Li2KSbCl6 (space group #148) by r2SCAN+rVV10 => field gradient Vzz (K) -1.51 ×10²¹ V/m², field gradient's asymmetry (K) 0.00, quadrupole coupling size (K) 2.21 MHz, highest NQR line (K) 1.10 MHz, field gradient Vzz (Li) 0.00 ×10²¹ V/m², field gradient Vzz (Sb) 0.97 ×10²¹ V/m²
CuCdPu2O8 (space group Cmmm) by r2SCAN+U => nearest neighbours (Pu–O) 1.88 Å, nearest neighbours (Cu–O) 1.93 Å, nearest neighbours (Cd–O) 2.08 Å
C2H8Fe2N8O7S4 (space group #2) by r2SCAN+rVV10 => mean Bader basin volume (Fe) 11.6 Å³, mean Bader basin volume (C) 6.2 Å³, mean Bader basin volume (O) 16.5 Å³, mean Bader basin volume (N) 14.8 Å³, mean Bader basin volume (H) 2.9 Å³, mean Bader basin volume (S) 22.2 Å³
NaSn2IBr4 (space group C2/m) by r2SCAN+rVV10 shifted to the HSE06 gap => onset of direct absorption at 1 per μm 3.08 eV, calculated onset above band gap 0.16 eV, onset of direct absorption at 10 per μm 3.33 eV, direct absorption at 589 nm 0.00 per μm, efficiency of an ideal solar cell 0.5 μm thick by direct absorption 4.1 %
Bi2HfBa (space group #166) by r2SCAN+rVV10 => interband ε2 (0.5 eV) 5.3, interband ε2 (0.75 eV) 12, interband ε2 (1 eV) 23, interband ε2 (1.25 eV) 22, interband ε2 (1.5 eV) 18, interband ε2 (2 eV) 11
Ni9LaSi4 (space group #140) by DFT (r2SCAN) => electrons per atom (filled shells, Si 3p) 3.1, band centre from the Fermi level (filled shells, Si 3p) -4.55 eV
In3La2Si (space group #25) by DFT (r2SCAN) => colour CIELAB (L*) 73, colour CIELAB (a*) 5, colour CIELAB (b*) -1, colour CIELAB (C*) 5
GaPtNb2 (space group #47) by DFT (r2SCAN) => electrons per atom (filled shells, Ga 4p) 2.3, band centre from the Fermi level (filled shells, Ga 4p) -3.49 eV
TlRuP2O8 (space group #148) by DFT (r2SCAN) => electrons per atom (filled shells, Tl 6s) 2.0, band centre from the valence band top (filled shells, Tl 6s) -2.10 eV, electrons per atom (filled shells, Tl 6p) 0.4, band centre from the valence band top (filled shells, Tl 6p) -2.88 eV, electrons per atom (filled shells, Ru 4d) 5.6, band centre from the valence band top (filled shells, Ru 4d) -4.54 eV
TiSc5N6 (space group #12) by DFT (r2SCAN) => states at the Fermi level 0.14 per eV per atom
TlSe-type GaInTe2 (space group #140) by r2SCAN+rVV10 => bulk modulus 25 GPa
MgMn4O8 (space group Imm2) by r2SCAN+U => nearest neighbours (Mn–O) 1.86 Å, nearest neighbours (Mg–O) 1.98 Å
TaRu2 (space group Cmmm) by DFT (r2SCAN) => reflectance (450 nm) 58 %, reflectance (550 nm) 57 %, reflectance (633 nm) 56 %, reflectance (650 nm) 56 %
Ga2RhTi (space group #63) by DFT (r2SCAN) => nearest neighbours (Rh–Ga) 2.47 Å, nearest neighbours (Ti–Rh) 2.63 Å
Sc2BaTe4 (space group #62) by r2SCAN+rVV10 => shear modulus 26.8 GPa, Young's modulus 67.9 GPa, Poisson ratio 0.26, density 5.49 g/cm³, hydrostatic bulk modulus 48.1 GPa, universal anisotropy index 0.09
GaAgTi4C2 (space group #194) by DFT (r2SCAN) => magnetisation 0.062 T, spin polarisation at Fermi level -24 %